Computed values

Within PBE+D3(BJ), neutral Sn on the Te site (next to 3 Sn) in SnZrS2Te2 [P3m1, #156] (simulation box of 24 atoms) is found to have a mean outward shift of the defect site's first shell of neighbours of 0.056 Å and a largest shift of a host atom of 0.533 Å.
Within PBE, a neutral O vacancy (next to 2 Ru and 1 Ti) in RuTiO4 [P-421m, #113] (simulation box of 24 atoms) is found to have a mean outward shift of the defect site's first shell of neighbours of 0.209 Å and a largest shift of a host atom of 0.303 Å.
In2PN [P-4m2, #115] was studied in PBE, where its lattice constant a equals 3.894 Å and its lattice constant c equals 5.494 Å.
A (110) slab of RhMnP4 [P2/m, #10] (t_film = 9.7 Å) was studied in LDA, where its surface energy equals 1.69 J/m².